First-principles data

rev-vdW-DF2 gives an ordered monolayer of the thiol C7H8S (R-SH → RS* + H*, R = benzyl, H* on a surface anion) on pristine α-Al₂O₃(0001) (molecular coverage 3.41 nm⁻², 2 per periodic cell) (remark: not checked against measurements) a monolayer formation energy per molecule from the uncoated substrate and the vapor (negative values favorable) of -2.00 eV and an area-normalised energy of reaction between the uncoated substrate and the vapour (negative when exothermic) of -6.8 eV/nm².
optB88-vdW on rev-vdW-DF2 geometries gives an ordered monolayer of the alcohol C4H10O (R-OH → RO* + H*, R = butyl, H* on a surface anion) on bare hexagonal La2O3(0001) (2.99 molecules per nm², 2 per cell) (remark: not checked against measurements; includes a rearrangement of the surface) a monolayer formation energy per molecule from the uncoated substrate and the vapor (negative values favorable) of -1.57 eV.
BEEF-vdW on rev-vdW-DF2 geometries predicts that an ordered monolayer of the thiol C11H25NS (R-SH → RS* + ½ H2, R = 11-aminoundecyl) on Ag(111) (clean surface) (molecular coverage 5.56 nm⁻², 2 per periodic cell) (remark: not checked against measurements; without the metal adatoms that real thiolates bind) has a monolayer formation energy per molecule from the uncoated substrate and the vapor (negative values favorable) of -1.04 eV.
r²SCAN+rVV10 on rev-vdW-DF2 geometries gives an ordered monolayer of the phosphonic acid C6H2F5O3P (R-PO(OH)2 → RPO3H* + H*, R = pentafluorophenyl, H* on a surface anion) on bare (1̄11)-oriented monoclinic ZrO₂ surface (molecular coverage 3.38 nm⁻², 3 per periodic cell) (remark: not checked against measurements; protons moved, so the layer isn't quite the equation's product) a monolayer formation energy per molecule from the uncoated substrate and the vapor (negative values favorable) of -3.76 eV.